Simulation summary

According to ωB97M-V//ωB97X-D3(BJ), gaseous Cr(CO)5(NCMe)⁻ (in loosely held pieces, anion of: (acetonitrile)pentacarbonylchromium) has a ground-state spin multiplicity (2S + 1) of 2.